Q: What does r2SCAN meta-GGA give for single-layer α-In$_2$Se$_3$-structured GaInS$_3$ with atomic planes S/Ga/S/In/S from the bottom up (also polar but AbBaC-stacked, relaxed at its own lattice parameter, the polar form meaning the one with its fourfold metal underneath) (remark: not checked against measurements)?
A: The energy relative to the polar form is 2.91 meV per 5-atom cell.

Q: What does DFT-LDA give for an α-In$_2$Se$_3$-type monolayer of AlGaSSe$_2$ with Se-Al-S-Ga-Se stacking from the bottom (vs. polar structure (tetrahedral metal below), AbCaB phase with octahedral metals and centred middle anion, lattice relaxed separately) (remark: not checked against measurements)?
A: The energy relative to the polar form is 119.36 meV per 5-atom cell.